Crystal  Case  Functional  Remark  Result
reaction Rh(cod)(Cp)* → Rh(cod)* + (Cp)* on Rh(111) precovered with 5.1 H per nm²  1.57 nm² cell, cod: 1,5-cyclooctadiene  RPBE//rev-vdW-DF2  the path may rise further; any barrier to entering the layer is left out; only an estimate, as no saddle converged  transition-state energy referenced to the vapour-phase reactant 1.20 eV
the gas-phase reaction AlF3 → AlF2 + F  -  a collision-limit estimate on ωB97M(2)//PBE0-D3(BJ)  not checked against measurements  log10 of the upper-bound first-order rate constant (s⁻¹) in the high-pressure limit at 200 °C -52.1; log10 of the upper-bound first-order rate constant (s⁻¹) in the high-pressure limit at 300 °C -40.0; log10 of the upper-bound first-order rate constant (s⁻¹) in the high-pressure limit at 400 °C -31.4